Task: estimate the DFT-r2SCAN result for hafnium on a lattice site (Hf(Ge)) in Ge (germanium) (most stable configuration of each charge state).
Answer: principal value of the isotropic elastic dipole tensor, P, for q = 0 (positive = expansive) 6.7 eV

Task: estimate the DFT-r2SCAN result for an oxygen dopant on a carbon site (O(C)) in rock-salt tantalum monocarbide (remark: not checked against measurements).
Answer: isotropic elastic dipole (positive for lattice expansion) 3.2 eV

Task: estimate the DFT-PBEsol result for Be on Al's site in B2 RuAl (Pm-3m) (remark: not checked against measurements).
Answer: isotropic elastic dipole (positive for lattice expansion) -6.3 eV

Q: What does DFT-r2SCAN give for iron on a lattice site (Fe(Ta)) in α-tantalum metal (remark: the same calculation in PBEsol missed its lab check)?
A: The isotropic elastic dipole (positive for lattice expansion) is -8.9 eV.